Calculated properties

Compound  Symmetry  System  Functional  Theoretical band gap [eV]  expt.
Co₃Si  No. 194  -  DFT (r2SCAN)  0.00  Co3Si (phase not stated): band gap = 0 eV (metallic, no gap)
InAsTe₃  No. 14  -  hybrid DFT (HSE06)  1.24  -
CdZn₂Se₂S  No. 36  start: HSE06  GW (G0W0@HSE06)  2.89  -
Cd₂In₂O₅  No. 46  -  hybrid DFT (HSE06)  1.27  -
Y₁₂MgCo₅  No. 71  -  DFT (r2SCAN)  0.00  -
Zn16Hf7RuO32  C2/m  -  r²SCANh  1.99  -
GeMo₇S₁₆  No. 8  -  hybrid DFT (HSE06)  0.28  -
MgSn₇Nb₈O₂₈  No. 5  -  hybrid DFT (HSE06)  3.52  -
SrAlF₅  No. 14  -  hybrid DFT (HSE06)  9.82  -
BaSn₂P₂  No. 166  -  hybrid DFT (HSE06)  0.22  -
Ra₂CaOsO₆  No. 225  -  DFT (r2SCAN)  0.00  -
AgV₂O₆  No. 2  -  hybrid DFT (HSE06)  1.92  -
dolomite-type SrSn(BO₃)₂  No. 148  -  hybrid DFT (HSE06)  5.76  -
Ba₂Au₁₇  No. 166  ISPIN = 1  r²SCAN+rVV10  0.00  -
Hf₁₄ZrReO₃₂  No. 1  -  hybrid DFT (HSE06)  1.98  -
vacancy-ordered double perovskite Cs₂SnBr₆  -  -  hybrid DFT (HSE06)  2.50  -